Calculated properties

When a neutral Se vacancy (site 1 of 4) in VMo2NbSe8 [P-6m2] (36-atom cell) is calculated with rVV10, the near-Fermi-level density of states (DOS, window half-width ≈ 0.4 eV) is 0.421 states/eV per atom, the spin polarization near the Fermi level is -10.68 %, the cell spin magnetic moment is 2.82 Bohr magnetons and the highest spin moment of any atom is 0.942 Bohr magnetons.
We ran OFR2 on a film with its surfaces parallel to the (10-11) planes of Rh2Cr2C (thickness ≈ 9 Å, indices referred to the ordered cell, Mo substituted for the outermost Cr) and found that its vacuum work function is 4.41 eV.
Experimentally, Sn2Sb2Se5 (phase not stated) has a formation enthalpy of -338.6 kJ/mol (298 K, EMF). We ran r2SCAN+rVV10 on Sn2Sb2Se5 [P-3m1] and found that its formation energy from the elements is -0.34 eV per atom.
We ran optPBE-vdW on a neutral copper-on-gallium antisite defect (Cu_Ga) in Ga2Cu5Au [I4/mmm] (32-atom supercell) and found that its near-Fermi-level density of states (DOS, window half-width ≈ 0.4 eV) is 0.302 states/eV per atom.
When a neutral vacant silver site (Va_Ag) in AgNi4Zr [F-43m] (24-atom supercell) is calculated with r2SCAN meta-GGA, the near-Fermi-level density of states (DOS, window half-width ≈ 0.4 eV) is 0.755 states/eV per atom.
When rhenium incorporated on the silicon sublattice (Re_Si) in Ta2Si [I4/mcm] (substituted fraction x = 1/8) is calculated with r2SCAN+SOC, the near-Fermi-level density of states (DOS, window half-width ≈ 0.4 eV) is 0.565 states/eV per atom.
We ran PET-MAD-S 1.6 (machine-learned potential) on zinc incorporated on the silver sublattice (Zn_Ag) (site 1 of 3) in Cu2Ag5 [R-3m] (substituted fraction x = 1/20) and found that its substitution energy is -0.12 eV.
We ran optB86b-vdW on cadmium incorporated on the cobalt sublattice (Cd_Co) in CaF2-type CoSi2 (substituted fraction x = 1/16) (remark: doubtful: it includes the strain energy of another functional's geometry) and found that its substitution energy is 3.86 eV.
We ran r2SCAN meta-GGA on a neutral vacant sulfur site (Va_S) (site 7 of 8) in ZnHg3Cd4S8 [Pm] (32-atom supercell) and found that its average nearest-neighbor outward relaxation at the defect site is -0.284 angstrom and its maximum host-atom displacement Δr_max is 0.660 angstrom.
When Ca4Mg [I4/m] is calculated with DFT (PBEsol), the single-crystal elastic constant C33 is 30.12 GPa, the single-crystal elastic constant C44 is 17.62 GPa, the Hill-averaged Poisson ratio is 0.336, the speed of sound (longitudinal, polycrystalline) is 4.271 km/s, the transverse acoustic velocity v_T in polycrystalline form is 2.124 km/s and the elastic Debye temperature θ_D is 213.4 K.
When AgAu5 [P4/mmm] is calculated with r2SCAN meta-GGA, the length of lattice vector a is 2.924 angstrom and the lattice parameter c is 12.27 angstrom.
We ran r2SCAN meta-GGA on a neutral antimony self-interstitial (Sb_i) in GaIn5P4Sb2 [Cm] (36-atom cell, μ_i = μ_i(pure element)) and found that its defect formation enthalpy ΔH_f is 2.46 eV.
When a 2D form of NiSe2 [P-3m1] (3-layer) is calculated with optB86b-vdW, the energy of cleavage is 0.72 J m⁻².
When germanium incorporated on the indium sublattice (Ge_In) in a sheet of InS (substituted fraction x = 1/18) is calculated with r2SCAN meta-GGA, the length of lattice vector a is 3.890 angstrom, the thickness d from the bottommost to the topmost atom is 5.138 angstrom, the mean dopant–neighbour distance over the 4 closest atoms is 2.512 angstrom and the relative variation of the area per atom is 0.090 %.
When the orthorhombic ZrCaO3(001) surface (5.6 Å thick) is calculated with rigid-ion Morse (force field), the surface formation energy is 1.90 J m⁻².
When the GeSi2(001) surface [Pmna] (11.0 Å layer with hydrogen surface passivation) is calculated with sX-LDA, the conduction band minimum below the vacuum level is 3.78 eV.
When Hf2ScCaN4 [Imma] is calculated with PET-MAD-S 1.6 (machine-learned potential), the lowest optical phonon frequency at Γ (imaginary shown as negative) is 118.3 cm^-1.
When a neutral vacant aluminum site (Va_Al) (site 1 of 2) in NbTaAl2O8 [C2] (24-atom supercell) is calculated with DFT (PBEsol), the cell spin magnetic moment is 2.969 Bohr magnetons and the highest spin moment of any atom is 0.442 Bohr magnetons.
When a sheet of GeSe [R-3m] (4 layers) is calculated with r2SCAN+rVV10, the m_e* is 0.26 m_0.
We ran WC on the PtIrSc2(110) surface [P4/mmm] (6.8 Å thick) (remark: doubtful) and found that its near-Fermi-level density of states (DOS, window half-width ≈ 0.2 eV) is 0.626 states/eV per atom.
When TaTlSe3 [Pnma] is calculated with DFT (PBEsol), the volume is 25.0 A^3/atom.
We ran DFT (PBEsol) on the Mo5W2(101) surface [I4/mmm] (9.3 Å thick) (remark: doubtful) and found that its near-Fermi-level density of states (DOS, window half-width ≈ 0.2 eV) is 0.818 states/eV per atom.
We ran EAM (force field) on Ni2PtAg5 [Cmmm] and found that its transverse acoustic velocity v_T in polycrystalline form is 1.948 km/s and its elastic Debye temperature θ_D is 262.7 K.
When tellurium incorporated on the selenium sublattice (Te_Se) in MoW3S6Se2 [Imm2] (substituted fraction x = 1/4) is calculated with rMS-RPBEl, the calculated largest energy gap near the Fermi level is 0.783 eV and the calculated energy separation between the highest filled and lowest empty states is 0.783 eV.